Si(001) with an overlayer of SiO₂ (model 3), Si atom (bonded to 1 O at 1.66 Å and 3 Si at 2.36 to 2.41 Å; 0.8 Å into the Si from the interface) in a stack / r2SCAN ΔSCF on HSE06 geometries (remark: atoms' shifts narrowly missed their lab check; one small model of the interface; the frozen core made Si's shifts 12% too large in test molecules) / silicon 2p binding energy minus its average over the interior of the Si layer 1.00 eV